Calculations on Pd₄Se (P4̄2₁c) (uniaxial strain ∥ [001]: +1.5%) with rSCAN yield a density of states within about 0.2 eV of the Fermi level of 0.463 states/eV per atom.
With r2SCAN, we obtain for LaVO₂S (P4/mmm) (P = 8 GPa) a density of states within about 0.2 eV of the Fermi level of 0.412 states/eV per atom and a spin polarisation near the Fermi level of 74.75 %.
Calculations on Sn₂GePb₅ (Pmm2) (+3% biaxial strain parallel to (001), zero out-of-plane strain) with LDA yield a density of states within about 0.2 eV of the Fermi level of 0.247 states/eV per atom.
With PBEsol, we obtain for ordered InCl₀.₇₅Br₀.₂₅ (P4/mmm) (keeping the Ag₄Cl₃Br lattice) a density of states within about 0.2 eV of the Fermi level of 0.121 states/eV per atom.
Calculations on AlB2-type YSi₂ (keeping the YGa₂ lattice) with PBEsol yield a density of states within about 0.2 eV of the Fermi level of 0.608 states/eV per atom and a mean Fermi velocity of 6.798 10⁵ m/s.
Calculations on Ge₂SbAuTe₅ (P3m1) (+2% biaxial strain parallel to (0001), zero out-of-plane strain) with PBE yield a density of states within about 0.2 eV of the Fermi level of 0.696 states/eV per atom, an energy relative to the unstrained cell of 7.030 meV/atom and a mean in-plane stress, positive in tension of 1.915 GPa.
Calculations on Sn (Pm3̄m) with SCAN (remark: doubtful) yield a density of states within about 0.2 eV of the Fermi level of 0.552 states/eV per atom.
Calculations on Zr3NbC4 (Pm-3m) with r2SCAN yield a density of states within about 0.2 eV of the Fermi level of 0.197 states/eV per atom.